At the r2SCAN+rVV10 level, 4H-gallium monoarsenide shows a formation energy from the elements of -0.43 eV atom⁻¹. In experiments on GaAs (F-43m), the formation enthalpy is -71 kJ/mol (298 K).

According to r2SCAN meta-GGA, SrGeN$_{2}$ in Pbca (spin-unpolarized) has a formation energy from the elements of -0.67 eV atom⁻¹.

According to r2SCAN meta-GGA, ScIn$_{5}$GaAl$_{5}$O$_{18}$ in Cm has a formation energy from the elements of -2.61 eV atom⁻¹.

At the HSE06 hybrid DFT level, LaCu$_{3}$Ti$_{4}$O$_{12}$ in Immm shows a formation energy from the elements of -2.53 eV atom⁻¹.

At the r2SCAN meta-GGA level, HfGe2 in Cmcm shows a formation energy from the elements of -0.49 eV atom⁻¹.

At the r2SCAN+rVV10 level, calcite-type indium(III) borate in R$\bar{3}$c shows a formation energy from the elements of -2.34 eV atom⁻¹.

At the r2SCANh level, CaUHf22O24N16 in P1 shows a formation energy from the elements of -2.95 eV atom⁻¹.

At the r2SCAN+rVV10 level, sodium tetrasilicate in P2$_{1}$/c shows a formation energy from the elements of -2.82 eV atom⁻¹.